When the reaction O(surface) + F2(g) → 2 F(surface) + 1/2 O2(g) on F-substituted TiO2-terminated tetragonal SrTiO3(001), initially bare, with 9.9 O per nm² each swapped for 2 F (surface area of 1.21 nm² per cell) is calculated with rev-vdW-DF2//r²SCAN+rVV10 (remark: not checked against measurements; a rebuilt layer, which a real surface needn't reach; the slab may be too thin), the coverage-averaged reaction energy, 0 → this coverage is -4.95 eV.
We ran rev-vdW-DF2//r²SCAN+rVV10 on the reaction 1/2 Br2(g) → Br(surface) on initially bare 4H-SiC(11-20), after adsorbing 7.5 Br per nm² (1.07 nm² cell) (remark: r2SCAN+rVV10 missed its lab check on metals) and found that its coverage-averaged reaction energy, 0 → this coverage is -1.59 eV and its mean reaction energy between 3.7 nm⁻² and this coverage is -1.44 eV.
We ran r²SCAN+rVV10 on the reaction HF(g) → HF(surface, split or whole) on OH/H-terminated GaN(10-10) (OH on every top Ga, H on every top N) with 2.0 HF nm⁻² adsorbed (surface area of 0.99 nm² per cell) (remark: not checked against measurements; a rebuilt layer, which a real surface needn't reach) and found that its coverage-averaged reaction energy, 0 → this coverage is -1.15 eV and its mean reaction energy between 1.0 nm⁻² and this coverage is -1.10 eV.
We ran rev-vdW-DF2//r²SCAN+rVV10 on the reaction I(g) → I(surface) on clean (2×2) adatom-reconstructed Si(111) surface, with rest atoms, after uptake of 7.8 I atoms/nm² (surface area of 1.53 nm² per cell) (remark: r2SCAN+rVV10 missed its lab check on metals; a rebuilt layer, which a real surface needn't reach) and found that its coverage-averaged reaction energy, 0 → this coverage is -2.67 eV.
When the reaction I(g) → I(surface) on initially bare Nb(110), after adsorbing 4.3 I per nm² (0.92 nm² cell) is calculated with RPBE//r²SCAN+rVV10 (remark: r2SCAN+rVV10 missed its lab check), the coverage-averaged reaction energy, 0 → this coverage is -3.34 eV.
When the reaction 1/2 F2(g) → F(surface) on Rh(111) + 4.0 F/nm² (adsorbed on the bare surface) (surface area of 0.75 nm² per cell) is calculated with rev-vdW-DF2//r²SCAN+rVV10 (remark: r2SCAN+rVV10 missed its lab check; r2SCAN+rVV10's magnetism here may be an artefact), the coverage-averaged reaction energy, 0 → this coverage is -2.58 eV and the mean reaction energy between 1.3 nm⁻² and this coverage is -2.58 eV.
We ran HSE06//r²SCAN+rVV10 on the reaction O(surface) + 1/2 S2(g) → S(surface) + 1/2 O2(g) on initially bare α-quartz SiO2(0001), closed by siloxane bridges, after replacing 4.9 O per nm² by S (surface area of 1.44 nm² per cell) (remark: not checked against measurements) and found that its coverage-averaged reaction energy, 0 → this coverage is 2.92 eV.
When the reaction 1/2 O2(g) → O(surface) on Ge(100)-(2×1), with one Cl on each dimer atom, after adsorbing 18.8 O per nm² (1.28 nm² cell) is calculated with rev-vdW-DF2//r²SCAN+rVV10 (remark: r2SCAN+rVV10 missed its lab check on metals; a rebuilt layer, which a real surface needn't reach), the coverage-averaged reaction energy, 0 → this coverage is -2.39 eV and the mean reaction energy between 12.5 nm⁻² and this coverage is -2.41 eV.
When the reaction N(g) → N(surface) on initially bare Al(100), after adsorbing 6.3 N per nm² (1.27 nm² cell) is calculated with RPBE//r²SCAN+rVV10 (remark: r2SCAN+rVV10 missed its lab check; a rebuilt layer, which a real surface needn't reach), the coverage-averaged reaction energy, 0 → this coverage is -6.39 eV.
We ran rev-vdW-DF2//r²SCAN+rVV10 on the reaction H2S(g) → S(surface) + H2(g) on Ir(100) + 6.8 S/nm² (adsorbed on the bare surface) (surface area of 1.18 nm² per cell) (remark: r2SCAN+rVV10 missed its lab check) and found that its coverage-averaged reaction energy, 0 → this coverage is -2.56 eV.
When the reaction HF(g) → F(surface) + 1/2 H2(g) on Pd(111) + 1.3 F/nm² (adsorbed on the bare surface) (surface area of 0.79 nm² per cell) is calculated with RPBE//r²SCAN+rVV10 (remark: r2SCAN+rVV10 missed its lab check; its electronic state is in doubt; r2SCAN+rVV10's magnetism here may be an artefact), the coverage-averaged reaction energy, 0 → this coverage is 0.93 eV.
We ran RPBE//r²SCAN+rVV10 on the reaction HF(g) → HF(surface, split or whole) on hydroxylated monoclinic ZrO2 (001) surface with 7.5 bridging OH/nm², after uptake of 5.6 HF/nm² (surface area of 1.07 nm² per cell) (remark: not checked against measurements; a lower structure may exist; a rebuilt layer, which a real surface needn't reach) and found that its coverage-averaged reaction energy, 0 → this coverage is -0.76 eV and its mean reaction energy between 3.7 nm⁻² and this coverage is -0.68 eV.
When the reaction O(surface) + H2S(g) → S(surface) + H2O(g) on pristine bixbyite Y2O3(111) after O-to-S substitution at 1.5 sites per nm² (surface area of 1.94 nm² per cell) is calculated with (RPA+rSE)@PBEsol//r²SCAN+rVV10 (remark: not checked against measurements; rSE may overbind here), the coverage-averaged reaction energy, 0 → this coverage is 0.00 eV.
We ran HSE06//r²SCAN+rVV10 on the reaction O(surface) + 1/2 S2(g) → S(surface) + 1/2 O2(g) on initially bare monoclinic WO3(001), after replacing 1.8 O per nm² by S (1.08 nm² cell) (remark: not checked against measurements) and found that its coverage-averaged reaction energy, 0 → this coverage is 1.80 eV.
We ran RPBE//r²SCAN+rVV10 on the reaction H2S(g) → S(surface) + H2(g) on Ru(10-10) + 13.1 S/nm² (adsorbed on the bare surface) (surface area of 0.92 nm² per cell) (remark: r2SCAN+rVV10 missed its lab check; a rebuilt layer, which a real surface needn't reach; r2SCAN+rVV10's magnetism here may be an artefact) and found that its coverage-averaged reaction energy, 0 → this coverage is -1.06 eV.
When the reaction F(g) → F(surface) on Cu(100) + 3.9 F/nm² (adsorbed on the bare surface) (surface area of 1.01 nm² per cell) is calculated with RPBE//r²SCAN+rVV10 (remark: r2SCAN+rVV10 missed its lab check), the coverage-averaged reaction energy, 0 → this coverage is -3.63 eV.
When the reaction O(surface) + 1/2 S2(g) → S(surface) + 1/2 O2(g) on initially bare rutile GeO2(110), after replacing 0.9 O per nm² by S (surface area of 1.07 nm² per cell) is calculated with r²SCAN+rVV10 (remark: not checked against measurements; sensitive to the slab's thickness), the coverage-averaged reaction energy, 0 → this coverage is 1.65 eV.
We ran RPBE//r²SCAN+rVV10 on the reaction HF(g) → HF(surface, split or whole) on restructured amorphous Al2O3 surface bearing OH groups following uptake of 1.8 HF per nm² (surface area of 1.11 nm² per cell) (remark: not checked against measurements; a rebuilt layer, which a real surface needn't reach; one patch of a glass that a learned potential made) and found that its mean reaction energy between 0.9 nm⁻² and this coverage is -0.83 eV.